Calculated properties

Formula  Space group  Method  Result
Ag5SiO4  Pnnm, No. 58  HSE06  calculated least direct gap 1.78 eV
Ag2GeTe2Se  Cmc21  HSE06  calculated least direct gap 0.71 eV; calculated band gap with spin-orbit coupling 0.53 eV